Computed values

Compound; System; Functional; Remark; Total energy referenced to the corresponding polar-phase capacitor [meV per formula unit]
TiN(111)/t-Hf₀.₅Zr₀.₅O₂(100)/TiN(111) capacitor (P42/nmc film, N-terminated electrodes) under short-circuit boundary conditions; 8 cation planes thick, ordered alloy, clamped to the polar phase's lattice, pseudocubic indices, fourfold axis in the plane along the polar phase's long axis, rock-salt TiN strained to fit the film, abrupt single-domain model; PBEsol on r2SCAN+rVV10 geometries; "not checked against measurements; the film didn't stay uniform, so its phase and any polarization are only the starting ones; an electrode reconstructed; an electrode reconstructed in the reference capacitor"; 49
short-circuited IrO₂(100)/Hf₀.₅Zr₀.₅O₂(001)/IrO₂(100) capacitor with O-terminated electrodes and monoclinic P21/c Hf₀.₅Zr₀.₅O₂; 8 cation planes thick, ordered alloy, clamped to the polar phase's lattice, twofold axis a along the polar phase's long axis, rutile IrO2 strained to fit the film, abrupt single-domain model; spin-polarized r2SCAN+rVV10 on geometries relaxed without spin; "not checked against measurements; the reference film became distorted at an interface"; 12